Computed values

crystal; space group; theory; optical absorption per unit volume of a small spherical particle in water between 400 and 700 nm [μm²/μm³]; optical absorption per unit volume of a small spherical particle in water between 700 and 1350 nm [μm²/μm³]
Mo5Nb6W; Immm; r2SCAN; 12; 3.8
NiRhW; Imm2; r2SCAN; 8.3; 3.4
CaCu3Zn2; P6/mmm; r2SCAN; 30; 2.3
HPU; P-6m2; r2SCAN; 9.3; 3.0
Bi2La4PS; Imma; r2SCAN+rVV10; 11; 5.5
Sr2Au4Zn3Bi; P-4m2; r2SCAN; 23; 3.9
AuP3; Pmmn; r2SCAN; 8.4; 6.0
PdSbTe4; P2/m; r2SCAN+rVV10; 17; 2.5
MoP2V; Imm2; r2SCAN; 13; 4.2
Nb14S5; Pnma; r2SCAN; 11; 3.6
AlPtSm; Pnma; r2SCAN; 20; 4.8
Ge2LaYZn2; P6_3/mmc; r2SCAN; 14; 4.0
Cu2GaSc2; Immm; r2SCAN; 25; 4.9
ScTiCu4Al2; P4/mmm; r2SCAN; 16; 6.5
Na2Sc2Sb2O; I4/mmm; r2SCAN; 9.3; 4.4
Ag10GaIn6; P-31m; r2SCAN; 11; 2.4
Sc2Zn6Zr; P6/mmm; r2SCAN; 22; 6.5
AlCo2GaMn2Pd2; P-4m2; r2SCAN; 16; 9.0
BaGe2Ni3; P6_3/mmc; r2SCAN; 25; 6.9
HoInPt; P-62m; r2SCAN; 15; 7.4
ordered Ba0.5Ca0.5Zn2; Immm; r2SCAN; 37; 4.3
Fe2RhSi; F-43m; r2SCAN; 14; 4.2
Al2MgTi; P4/mmm; r2SCAN; 13; 5.4
Ge2La2Pt; C2/m; r2SCAN; 15; 5.6
CuZnZr; P6_3/mmc; r2SCAN; 15; 3.9
Nb3PdTa4; P4/mmm; r2SCAN; 16; 3.5
Y2TaIr4Ge3; P-4m2; r2SCAN; 11; 6.0
EuIn4Ir; Cmcm; r2SCAN; 17; 4.7
ClF4Pu2; R-3m; r2SCAN+U; 1.6; 0.39
In2Pd9Pt; P4/mmm; r2SCAN; 18; 3.5
Mg3Pt4Ti; Pmma; r2SCAN; 14; 4.7
Ga8La2Ni; P4/mmm; r2SCAN; 13; 3.6